| Crystal | Space group | Case | Theory | Remark | Result |
|---|---|---|---|---|---|
| monoclinic SrSnV2O8 | C2/c, #15 | vanadium on the Sn site | HSE | - | charge-state transition level (+/0) referenced to the VBM 1.78 eV; charge-state transition level (+/0) under the CBM 3.08 eV; charge-state transition level (0/-) referenced to the VBM 3.08 eV; charge-state transition level (0/-) under the CBM 1.77 eV |
| ferroelectric orthorhombic hafnium oxide | - | Mg–Al defect pair (Mg_Hf–Al_Hf) | HSE | the host may rearrange around Al_Hf–Mg_Hf(-1) | charge-state transition level (-/3-) referenced to the VBM 1.81 eV; charge-state transition level (-/3-) under the CBM 4.28 eV |
| cubic K4GeSe4 | P-43n, #218 | substitutional As impurity at the Se site, Wyckoff site 24i, x = 0.1, y = 0.35, z = 0.61 | r2SCAN+rVV10 with HSE06 band edges | - | emission FWHM at 300 K for hole capture in charge state -1 0.38 eV |
| chalcopyrite copper indium telluride | - | Cu-site vacancy | HSE | - | charge-state transition level (0/-) referenced to the VBM 0.04 eV; charge-state transition level (0/-) under the CBM 0.98 eV |
| rhombohedral Ni3Ir2(10-11) surface | R-3m, #166 | terminated by half a layer of Ni over Ni and Ir | r²SCAN | - | specific surface energy 2.6 J/m² |
| scheelite-type zirconium silicate | - | neutral O-site vacancy, μ_O at the O-rich limit | r²SCAN | - | formation energy before relaxation 6.47 eV; total magnetic moment change ΔM 0.0 Bohr magnetons |
| NaCuTiS3 | Pnma | N on S's site, site 4c at 0.09 0.25 0.57 | r2SCAN with HSE06 band edges | - | unpaired-spin count for q = 0 1; unpaired-spin count for q = -1 0.00 |
| Cu2CdGeTe4 | I-42m | (110) surface, ending in CdGeTe2 over Te, from the bulk band edges | HSE | - | electron affinity χ 4.8 eV |